{"compound": "interstitial O at the coherent interface of C54 TiSi2(001) with O-terminated α-quartz SiO2(0001)", "system": "one solute atom per 0.59 nm², matched at 1:1 surface cells, rotated by 0.1°, SiO2 strained by -2.9% and -3.4%, with a the shortest axis and c the longest", "method": "r2SCAN", "remark": "not checked against measurements; an idealized interface, with no sites tried inside the SiO2; the fracture surfaces are metastable; the host has moments that may be an artifact; the conductor would break within itself first; the bare oxygen-rich face may have a lower form", "free-surface segregation energy from an interstitial site in bulk TiSi2 (negative if bound) (solute on the TiSi2 fracture surface) [eV]": -4.14}
{"compound": "interstitial F at the coincidence interface of C54 TiSi2(001) with N-terminated wurtzite AlN(000-1)", "system": "one solute atom per 0.79 nm², matched at 4:9 surface cells, rotated by 0.1°, AlN strained by 2.5% and 1.9%, with a the shortest axis and c the longest", "method": "r2SCAN", "remark": "not checked against measurements; an idealized interface, with no sites tried inside the AlN; the fracture surfaces are metastable; a lower, rearranged form on a fracture surface isn't counted; the conductor would break within itself first; includes a transfer of charge that parted faces wouldn't have", "free-surface segregation energy from an interstitial site in bulk TiSi2 (negative if bound) (solute on the AlN fracture surface) [eV]": -2.28}